Calculated properties

CuMoZr₂ in P4/mmm / DFT-r2SCAN / shortest Zr–Mo distance: 2.85 Å / shortest Zr–Cu distance: 2.88 Å
MnTi₃ in Immm / DFT-r2SCAN / Ti 3d orbital occupancy per atom: 2.9 / occupied Ti 3d band center relative to the Fermi level: -1.55 eV / Mn 3d orbital occupancy per atom: 6.1 / occupied Mn 3d band center relative to the Fermi level: -1.47 eV
GaPt₂La in Pnma / DFT-r2SCAN / shortest Pt–Ga distance: 2.58 Å / shortest La–Pt distance: 3.07 Å
Sn₃Ir₄MgLa₂ in P4̄m2 / DFT-r2SCAN / Sn 5s orbital occupancy per atom: 1.4 / occupied Sn 5s band center relative to the Fermi level: -8.24 eV / Sn 5p orbital occupancy per atom: 2.8 / occupied Sn 5p band center relative to the Fermi level: -3.54 eV
Ga₂ZnAuSc₄ in R3̄m / DFT-r2SCAN / shortest Sc–Ga distance: 2.86 Å / shortest Sc–Au distance: 2.90 Å / shortest Sc–Zn distance: 2.91 Å
CoFeB in Pmma / DFT-r2SCAN / Drude plasma frequency: 3.41 eV / root mean square (RMS) electron velocity on the Fermi surface: 2.95 ×10⁵ m/s / figure of merit ρ0λ: 15.7 ×10⁻¹⁶ Ω m² / lowest plasma frequency ωp: 2.89 eV / largest principal plasma frequency: 4.00 eV / product of resistivity and electron mean free path along the most favourable axis: 10.7 ×10⁻¹⁶ Ω m²
CaNiP4O12 in C2/c / r²SCAN+U / mh* along c: 3.0 m_e / hole effective mass along [010]: 3.8 m_e
Mg2Cr2O7 in P-1 / r²SCAN+U / elastic constant C44: 44.6 GPa / elastic constant C55: 56.2 GPa / elastic constant C66: 55.7 GPa / elastic constant C14: 6.7 GPa / elastic constant C15: -6.2 GPa / elastic constant C16: 4.1 GPa
Al₉Co₄Zr₁₁ in Cmmm / DFT-r2SCAN / V/N: 18.0 A^3/atom
Ga₂Se₂S in Cc / DFT-r2SCAN / DOS-weighted average of E − E_VBM over occupied S 3p states: -3.57 eV
C₉H₁₀ClN₃O in P1̄ / r²SCAN+rVV10 / ⟨q_Bader⟩(C): 0.48 e / ⟨q_Bader⟩(H): 0.10 e / ⟨q_Bader⟩(O): -1.29 e / ⟨q_Bader⟩(N): -1.28 e / ⟨q_Bader⟩(Cl): -0.25 e
C₁₃H₁₃Br₃O₃ in P1̄ / r²SCAN+rVV10 / electron density-of-states effective mass: 8.8 m_e / CB effective density of states at room temperature: 6.6e+20 cm⁻³ / gap to the next-higher conduction band: 0.02 eV / effective hole mass: 5.5 m_e / mdh*: 5.9 m_e / Nv at room temperature: 3.6e+20 cm⁻³